DFT results

When Pt on Si's site next to interstitial C in diamond cubic Si in Fd-3m (charge -1, spin 1/2, about Cs symmetry, nucleus: Pt with 5 Si at 2.35 to 2.51 Å, part of the defect, 3.47 Å from the atom with the most spin) is calculated with HSE (remark: transition-metal guests' couplings missed their lab check), the A_iso(¹⁹⁵Pt) is -18.4 MHz and the anisotropic ¹⁹⁵Pt hyperfine coupling constant b (A∥ = a + 2b) is 9.38 MHz.